[r2SCAN+rVV10] bare (100) surface of Si0.5Ge0.5, p(2×2) reconstructed with tilted dimers, etch step SF6(g) → 2 F (each on 1 Si) + SF4 (on 1 Ge), where the SF4 is held only through its F, with no bond from its S to the surface (SF6 breaking its S-F bond), lateral cell size: 1.22 nm² (remark: not checked against measurements; one random arrangement of the alloy): E_a (from the adsorbed state) = 0.43 eV, relative TS energy (separated reactants = 0) = 0.15 eV, E_a,rev = 5.01 eV, overall E_a (max. rise from any state to a later state) = 0.43 eV
[DFT-r2SCAN] Ga_Si substitutional defect near the SiO2/Al0.25Ga0.75N interface, polar-face model, a-SiO2/Al0.25Ga0.75N(000-1) N-face, interface 2, 5.8 Å into the a-SiO2, site bonded to 4 O (remark: one site in one model; a metastable level in HSE06; the same calculation in HSE06 missed its lab check): trap energy E_T − E_V for the 0/-1 transition, with respect to the Al0.25Ga0.75N valence band = 0.31 eV
[HSE06 on r2SCAN+rVV10 geometries] Mg-Si co-doped h-BN-like AlN (16.7% Mg, 16.7% Si of cation sites), constrained to be planar, epitaxial constraint: wurtzite-phase (0001), biaxial strain 0%, single quasirandom configuration, Al32Mg8Si8N48 (remark: not checked against measurements): valence band offset (this phase's VBM minus the wurtzite film's, aligned on the anions) = 0.71 eV, ΔE_c (conduction-band edge minus that of the wurtzite film, anion-referenced) = 0.72 eV
[HSE06 (relaxed in HSE06)] an O vacancy in amorphous In-Hf oxide (In:Hf = 5:1), mean over sites (remark: a learned potential made the glass; not checked against measurements; the RPA puts such levels lower in energy; leaves out sites that trap nothing, so probably too deep for the whole film; some of its traps are shallow in r2SCAN, and may ionise in a larger cell): transition level (+2/0) below E_c = -0.40 eV, thermodynamic transition level ε(+2/0) measured downwards from the CBM, after any downhill hop in each charge state = -0.55 eV
[ωB97M-V/C-PCM//B3LYP-D4] rupture of the Al–O linkage of Al(OH)2(H2O)–OSi(OH)3 (a molecular model of aluminum silicate) on reaction with HBr in water, 3 additional explicit water molecules, 1 M preassociated etchant, incoming ligand binds to the metal first (remark: this method missed its lab check; the change with temperature is unreliable; the metal has fewer neighbors than in many solids, so may react far more easily than its film; the metal may hold too few waters; ωB97M-V's barriers on metals are below measured ones; forms with a further bridge, which can be much lower, were left out): decadic logarithm of the Eyring–Polanyi rate per bond in s⁻¹ at 80 °C with the pre-formed etchant complex at 1 mol dm⁻³ = 2.4
[DFT-r2SCAN] HfSiO4 (I41/amd), N on O's site next to Si on Hf's site, in its lowest form at each charge (remark: not checked against measurements): relaxation volume at charge +1, Fermi level at the top of the valence band = -9.4 Å3, relaxation volume for q = +1, E_F at the CBM = -5.4 Å3, dE_f/dε_∥ ((001) biaxial strain, tension positive, charge state +1, E_F = E_VBM) = 332 meV/%, strain derivative of the defect formation energy for uniaxial stress along [100] (tensile strain positive), charge state +1, E_F at the VBM, minimum over defect orientations = 134 meV/%, formation energy change per unit tensile strain under [100] uniaxial stress, highest value over orientations, q = +1, E_F at the valence band maximum = 181 meV/%
[DD-PBE0] F-doped amorphous In-Zn-O (one F_O, In:Zn = 1:3), averaged over sites, E_F = CBM, ½F2 and ½O2 references (remark: a learned potential made the glass; not checked against measurements; some sites trap no further electrons): defect formation energy, q = +1 = -0.91 eV
[rev-vdW-DF2//r2SCAN+rVV10] CaF2(111), ligand transfer F* + TiCl4 → Cl* + TiFCl3, which hands Cl to a top Ca atom (originally bonded to 7 F), 1.52 nm² cell (remark: not checked against measurements): energy of the most stable bound configuration located relative to reactants at infinite separation = -1.26 eV, ΔE from the most strongly bound state found to the isolated products = 0.95 eV